Cu6Sn5 [C2/c], η′-phase structure, axes b < c < a, β = 98°, in shear on (110) along [1-10], other stresses relaxed | DFT (r2SCAN) | bond distance r_Cu–Sn (bond with the largest elongation, shear strain 0%): 2.841 Å | bond distance r_Cu–Sn (bond with the largest elongation, shear strain 1.4%): 2.862 Å | bond distance r_Cu–Sn (bond with the largest elongation, shear strain 3.5%): 2.894 Å | bond distance r_Cu–Sn (bond with the largest elongation, shear strain 7%): 2.957 Å | bond distance r_Cu–Sn (bond with the largest elongation, shear strain 10.5%): 3.051 Å | bond distance r_Cu–Sn (bond with the largest elongation, shear strain 14%): 3.186 Å